Computed values

| compound | theory | remark | result |
|---|---|---|---|
| elementary step H₂* → 2H* on the Ir(211) surface | harmonic transition-state theory on rev-vdW-DF2 | this method missed its lab check on barriers; it probably has a faster way to split; the saddle is mainly another motion than the bond's breaking | log10 of the forward rate constant in s⁻¹ (200 °C) 10.3; log10 of the forward rate constant in s⁻¹ (300 °C) 10.5; log10 of the forward rate constant in s⁻¹ (400 °C) 10.6; log10 of the backward rate constant in s⁻¹ (300 °C, per site at unit coverages) 0.6; log10 of the reaction probability per collision from the gas (300 °C) -1.1 |
| Cl transfer from ScCp2Cl* to AlI₂* to form ScCp2* and AlClI₂* on Al/Sc-terminated Al₃Sc(111) | harmonic transition-state theory on r2SCAN+rVV10//rev-vdW-DF2 | the same calculation in rev-vdW-DF2 missed its lab check on barriers | log10 of the forward rate constant in s⁻¹ (200 °C, per site at unit coverages) 9.3; log10 of the forward rate constant in s⁻¹ (300 °C, per site at unit coverages) 9.9; log10 of the forward rate constant in s⁻¹ (400 °C, per site at unit coverages) 10.3; log10 of the backward rate constant in s⁻¹ (300 °C, per site at unit coverages) 9.9 |
| Mo(NH₃)Br₂(ad) → Mo(HBr)(NH₂)Br(ad) step on the Mo/N termination of β-Mo₂N(001) | harmonic transition-state theory on rev-vdW-DF2 | this method missed its lab check on barriers | log10 of the forward rate constant in s⁻¹ (200 °C) -4.3; log10 of the forward rate constant in s⁻¹ (300 °C) -1.3; log10 of the forward rate constant in s⁻¹ (400 °C) 0.8; log10 of the backward rate constant in s⁻¹ (300 °C) 9.7 |
| elementary step H₂* → 2H* on the Pt(111) surface | harmonic transition-state theory on rev-vdW-DF2 | this method missed its lab check on barriers; the path may rise further; probably too high; it probably has a faster way to split; only an estimate, as no saddle converged | log10 of the forward rate constant in s⁻¹ (200 °C) 11.7; log10 of the forward rate constant in s⁻¹ (300 °C) 11.8; log10 of the forward rate constant in s⁻¹ (400 °C) 11.8; log10 of the backward rate constant in s⁻¹ (300 °C, per site at unit coverages) 6.7; log10 of the reaction probability per collision from the gas (300 °C) -0.2 |
| SiF₂N(CH₃)₂ dissociation into N(CH₃)₂ and SiF₂ on the Ni-terminated (100) surface of δ-Ni₂Si (lattice axes b < a < c) | harmonic transition-state theory on optB88-vdW//rev-vdW-DF2 | the same calculation in rev-vdW-DF2 missed its lab check on barriers | log10 of the forward rate constant in s⁻¹ (200 °C) 0.5; log10 of the forward rate constant in s⁻¹ (300 °C) 2.8; log10 of the forward rate constant in s⁻¹ (400 °C) 4.4 |
| splitting of CHNCH* into HCN* and CH* on the CoSi₂(111) surface with silicon as the outermost layer | harmonic transition-state theory on RPBE//rev-vdW-DF2 | - | log10 of the forward rate constant in s⁻¹ (200 °C) 0.8; log10 of the forward rate constant in s⁻¹ (300 °C) 2.9; log10 of the forward rate constant in s⁻¹ (400 °C) 4.4; log10 of the backward rate constant in s⁻¹ (300 °C, per site at unit coverages) 7.6 |
| the reaction CCCCC* → CCCC* + C* on Ni/Si-terminated NiSi(111) | harmonic transition-state theory on optB88-vdW//rev-vdW-DF2 | the same calculation in rev-vdW-DF2 missed its lab check on barriers; the surface itself rearranges | log10 of the forward rate constant in s⁻¹ (200 °C) -6.7; log10 of the forward rate constant in s⁻¹ (300 °C) -3.1; log10 of the forward rate constant in s⁻¹ (400 °C) -0.6; log10 of the backward rate constant in s⁻¹ (300 °C, per site at unit coverages) -3.7 |
| Si₂Cl₆(ads) → SiCl₂SiCl₃(ads) + Cl(ads) on hexagonal MoSi₂(101̄1) (Si termination) | harmonic transition-state theory on optB88-vdW//rev-vdW-DF2 | the same calculation in rev-vdW-DF2 missed its lab check on barriers | log10 of the forward rate constant in s⁻¹ (200 °C) 4.7; log10 of the forward rate constant in s⁻¹ (300 °C) 6.0; log10 of the forward rate constant in s⁻¹ (400 °C) 6.9; log10 of the backward rate constant in s⁻¹ (300 °C, per site at unit coverages) -0.7; log10 of the reaction probability per collision from the gas (300 °C) -5.0 |
| loss of one H atom from adsorbed CH₃CHCHC to the surface, forming CH₂CHCHC* and H*, on Al-terminated CuAl₂(001) (θ phase) | harmonic transition-state theory on optB88-vdW//rev-vdW-DF2 | the same calculation in rev-vdW-DF2 missed its lab check on barriers | log10 of the forward rate constant in s⁻¹ (200 °C) 1.8; log10 of the forward rate constant in s⁻¹ (300 °C) 3.8; log10 of the forward rate constant in s⁻¹ (400 °C) 5.2; log10 of the backward rate constant in s⁻¹ (300 °C, per site at unit coverages) 4.5 |
| splitting of chemisorbed AlH(CH₃)₂Br into adsorbed Al(CH₃)₂Br and a hydrogen adatom on Al-terminated Al₃Ta(110) | harmonic transition-state theory on rev-vdW-DF2 | this method missed its lab check on barriers | log10 of the forward rate constant in s⁻¹ (200 °C) 8.2; log10 of the forward rate constant in s⁻¹ (300 °C) 8.8; log10 of the forward rate constant in s⁻¹ (400 °C) 9.2; log10 of the backward rate constant in s⁻¹ (300 °C, per site at unit coverages) 9.7 |
| surface reaction CH₃NC(CH₃)N(ads) + O(ads) → CH₃C(N)NCH₂(ads) + OH(ads) on Cu(111) | harmonic transition-state theory on r2SCAN+rVV10//rev-vdW-DF2 | the same calculation in rev-vdW-DF2 missed its lab check on barriers | log10 of the forward rate constant in s⁻¹ (200 °C, per site at unit coverages) 4.6; log10 of the forward rate constant in s⁻¹ (300 °C, per site at unit coverages) 5.9; log10 of the forward rate constant in s⁻¹ (400 °C, per site at unit coverages) 6.9; log10 of the backward rate constant in s⁻¹ (300 °C, per site at unit coverages) 7.3 |
| decomposition of *COOH to *CO and *OH over ScSi(010) terminated by both Sc and Si (lattice constants c < a < b) | harmonic transition-state theory on rev-vdW-DF2 | this method missed its lab check on barriers; the program warned about an electronic state; the saddle is mainly another motion than the bond's breaking | log10 of the forward rate constant in s⁻¹ (200 °C) 9.8; log10 of the forward rate constant in s⁻¹ (300 °C) 10.3; log10 of the forward rate constant in s⁻¹ (400 °C) 10.8; log10 of the backward rate constant in s⁻¹ (300 °C, per site at unit coverages) -1.7 |
| the reaction Al(C2H5)3Cl* + NiCl* → Al(C2H5)2Cl* + Ni(C2H5)Cl* on Al/Ni-terminated NiAl(110) | harmonic transition-state theory on r2SCAN+rVV10//rev-vdW-DF2 | the same calculation in rev-vdW-DF2 missed its lab check on barriers; only an estimate, as no saddle converged | log10 of the forward rate constant in s⁻¹ (200 °C, per site at unit coverages) 13.0; log10 of the forward rate constant in s⁻¹ (300 °C, per site at unit coverages) 13.1; log10 of the forward rate constant in s⁻¹ (400 °C, per site at unit coverages) 13.1; log10 of the backward rate constant in s⁻¹ (300 °C, per site at unit coverages) 2.6 |
| the reaction HF* + O* → OH* + F* on Rh(111) | harmonic transition-state theory on RPBE//rev-vdW-DF2 | a lower minimum lies just before the saddle | log10 of the forward rate constant in s⁻¹ (200 °C, per site at unit coverages) 6.8; log10 of the forward rate constant in s⁻¹ (300 °C, per site at unit coverages) 7.7; log10 of the forward rate constant in s⁻¹ (400 °C, per site at unit coverages) 8.3 |
| breakup of surface-bound CH₃NH into surface-bound CH₃N and H fragments on (021)-oriented, Si-terminated C49 TiSi₂ (crystal axes chosen so that a < c < b) | harmonic transition-state theory on optB88-vdW//rev-vdW-DF2 | the same calculation in rev-vdW-DF2 missed its lab check on barriers | log10 of the forward rate constant in s⁻¹ (200 °C) 2.9; log10 of the forward rate constant in s⁻¹ (300 °C) 4.7; log10 of the forward rate constant in s⁻¹ (400 °C) 5.9; log10 of the backward rate constant in s⁻¹ (300 °C, per site at unit coverages) 3.5 |
| reaction W(Cp)* + O* → W(cyclo[CCHCHCHCH])* + OH* on W(110) | harmonic transition-state theory on optB88-vdW//rev-vdW-DF2 | the same calculation in rev-vdW-DF2 missed its lab check on barriers | log10 of the forward rate constant in s⁻¹ (200 °C, per site at unit coverages) -2.4; log10 of the forward rate constant in s⁻¹ (300 °C, per site at unit coverages) 0.1; log10 of the forward rate constant in s⁻¹ (400 °C, per site at unit coverages) 1.9; log10 of the backward rate constant in s⁻¹ (300 °C, per site at unit coverages) 9.6 |
| dissociation of adsorbed CH₃CH₂CHC into adsorbed CH₃CHCHC and H on the Co/Si-terminated CoSi(100) surface | harmonic transition-state theory on r2SCAN+rVV10//rev-vdW-DF2 | the same calculation in rev-vdW-DF2 missed its lab check on barriers; the slab's lower magnetic state isn't used | log10 of the forward rate constant in s⁻¹ (200 °C) 8.6; log10 of the forward rate constant in s⁻¹ (300 °C) 9.3; log10 of the forward rate constant in s⁻¹ (400 °C) 9.8; log10 of the backward rate constant in s⁻¹ (300 °C, per site at unit coverages) 9.3 |
| the reaction CH3N(C)CH2CCH2* + O* → CH3N(C)CH2CCH* + OH* on Ni(111) | harmonic transition-state theory on r2SCAN+rVV10//rev-vdW-DF2 | the same calculation in rev-vdW-DF2 missed its lab check on barriers | log10 of the forward rate constant in s⁻¹ (200 °C, per site at unit coverages) 4.9; log10 of the forward rate constant in s⁻¹ (300 °C, per site at unit coverages) 6.3; log10 of the forward rate constant in s⁻¹ (400 °C, per site at unit coverages) 7.4; log10 of the backward rate constant in s⁻¹ (300 °C, per site at unit coverages) -0.1 |
| CH₂CHCHCO(ads) → CHCHCHCO(ads) + H(ads) on the Ru(0001) surface | harmonic transition-state theory on rev-vdW-DF2 | this method missed its lab check on barriers | log10 of the forward rate constant in s⁻¹ (200 °C) 10.0; log10 of the forward rate constant in s⁻¹ (300 °C) 10.4; log10 of the forward rate constant in s⁻¹ (400 °C) 10.8; log10 of the backward rate constant in s⁻¹ (300 °C, per site at unit coverages) 6.1; log10 of the reaction probability per collision from the gas (300 °C) 0.0 |
| the reaction CH2NH2* → CH2NH* + H* on Si-terminated NiSi2(111) | harmonic transition-state theory on optB88-vdW//rev-vdW-DF2 | the same calculation in rev-vdW-DF2 missed its lab check on barriers | log10 of the forward rate constant in s⁻¹ (200 °C) 2.9; log10 of the forward rate constant in s⁻¹ (300 °C) 4.4; log10 of the forward rate constant in s⁻¹ (400 °C) 5.5; log10 of the backward rate constant in s⁻¹ (300 °C, per site at unit coverages) 4.8 |
| reaction CH₃CCH(a) → CH₃CC(a) + H(a) on PtSi(011), Si termination, b < a < c axis convention | harmonic transition-state theory on optB88-vdW//rev-vdW-DF2 | the same calculation in rev-vdW-DF2 missed its lab check on barriers | log10 of the forward rate constant in s⁻¹ (200 °C) -5.2; log10 of the forward rate constant in s⁻¹ (300 °C) -1.7; log10 of the forward rate constant in s⁻¹ (400 °C) 0.7; log10 of the backward rate constant in s⁻¹ (300 °C, per site at unit coverages) -0.1; log10 of the reaction probability per collision from the gas (300 °C) -0.4 |
| Al–ligand bond cleavage in Al(CH₃CH(CH₂)CH₃)2* yielding Al(CH₃CH(CH₂)CH₃)* and CH₃CH(CH₂)CH₃* on the Al/Ir-terminated IrAl(110) slab | harmonic transition-state theory on rev-vdW-DF2 | this method missed its lab check on barriers | log10 of the forward rate constant in s⁻¹ (200 °C) 7.8; log10 of the forward rate constant in s⁻¹ (300 °C) 8.7; log10 of the forward rate constant in s⁻¹ (400 °C) 9.4; log10 of the backward rate constant in s⁻¹ (300 °C, per site at unit coverages) 6.5 |
| Ti(HBr)NBr₃* fragmentation step giving TiNBr₃* + HBr* on a TiN(100) slab with an N/Ti mixed termination | harmonic transition-state theory on r2SCAN+rVV10//rev-vdW-DF2 | the same calculation in rev-vdW-DF2 missed its lab check on barriers; freeing the products takes more than this barrier; only an estimate, as no saddle converged; a reactant or product has no intact minimum | log10 of the forward rate constant in s⁻¹ (200 °C) 10.1; log10 of the forward rate constant in s⁻¹ (300 °C) 10.5; log10 of the forward rate constant in s⁻¹ (400 °C) 10.7 |
| the reaction Mo((CH3)3CN)2Cl2* + Si(CH3)3* → Mo((CH3)3CN)2Cl* + SiCl(CH3)3* on Mo(110) | harmonic transition-state theory on optB88-vdW//rev-vdW-DF2 | the same calculation in rev-vdW-DF2 missed its lab check on barriers | log10 of the forward rate constant in s⁻¹ (200 °C, per site at unit coverages) -5.5; log10 of the forward rate constant in s⁻¹ (300 °C, per site at unit coverages) -2.0; log10 of the forward rate constant in s⁻¹ (400 °C, per site at unit coverages) 0.4; log10 of the backward rate constant in s⁻¹ (300 °C, per site at unit coverages) 8.3 |